Simulation summary

* orthorhombic WHf<sub>2</sub>TiO<sub>8</sub> (space group C222): r2SCAN (remark: doubtful: it includes the strain energy of another functional's geometry) ΔH<sub>mix</sub> relative to WTi<sub>3</sub>O<sub>8</sub> (C222) and WHf<sub>3</sub>O<sub>8</sub> (C222) -40.56 meV atom⁻¹